DFT results

At the r2SCAN+rVV10 level, initially clean Si(100)-p(2×2) with buckled dimers after adsorption of 10.2 F atoms per nm² (surface area of 1.18 nm² per cell) (remark: a rebuilt layer, which a real surface needn't reach; this method missed its lab check on level shifts) shows an energy of the slab's highest occupied electronic state, with the vacuum level at zero of -6.71 eV and a conduction band edge position of the slab vs. vacuum of -5.45 eV.
According to r2SCAN+rVV10, the etch step (*O)3SiBr + HF(g) + H2O(g) → (*O)2SiBrF + *OH + H2O(g) (HF breaking the Si-O back bond, with H2O as the proton's relay) on α-cristobalite SiO2(101) surface with 4.9 single silanols/nm² (simulation cell of 1.63 nm²) has a highest occupied level of the slab relative to the vacuum level before reaction of -7.97 eV, a lowest unoccupied orbital energy of the initial slab on the absolute vacuum scale of -1.59 eV, a highest occupied orbital energy ε_HOMO of the slab relative to E_vac (post-step, any volatile product removed) of -7.96 eV and a lowest unoccupied energy level of the slab relative to vacuum after the reaction step and removal of any gaseous product of -1.49 eV.